A (001) slab of alpha-cristobalite-like CO2 (7.0 Å thick film) was studied in r²SCAN, where its calculated lowest direct band-gap energy E_dir equals 6.162 eV. Within vdW-DF-cx, monoclinic GeSn2N4 (space group P21/m) is found to have a calculated lowest direct band-gap energy E_dir of 0.542 eV.